compound & case & method & remark & shortest Cl_ads–Mg_surf bond distance [angstrom] & shortest Si_ads–O_surf bond distance [angstrom] & largest adsorption-induced change in Si-Cl bond length [angstrom] & largest Δd(Si-Si) on adsorption [angstrom] \\
\hline
Si2Cl6/MgO(100), clean surface & 0.71 intact molecules per nm² & r2SCAN+rVV10 & a bond of the surface opens & 2.55 & 1.65 & 0.234 & 0.073 \\